According to DFT (r2SCAN), a-SiO2/largely crystalline HfO2 with a dipole layer of mixed oxide, 75% Lu plus 25% Ga (remark: a learned potential made the glass) has a threshold voltage shift of -0.138 V, a thickness increment Δt of 2.367 angstrom and an energy per cation relative to the crystalline oxide of 0.207 eV.
At the r²SCAN+rVV10 level, the cubic LaMg(111)/orthorhombic strontium zinc oxide (001) interface shows a shortest distance across the interface of 1.91 angstrom and an interface dipole potential step ΔV of 0.24 eV.
At the r²SCAN+rVV10 with HSE06 band edges level, trigonal SrMg2As2(0001) deposited on tetragonal thallium monoselenide (110) shows a valence band lineup (film measured from the substrate) of 0.15 eV and a conduction band lineup (film measured from the substrate) of 1.49 eV.
At the r²SCAN+rVV10 level, the tetragonal TiAlN2(001) [rock salt (100)]/hexagonal scandium diboride (10-11) interface shows an interfacial work of separation of 2.83 J/m^2, a shortest distance across the interface of 2.22 angstrom and a contact potential difference V_CPD of -2.19 eV.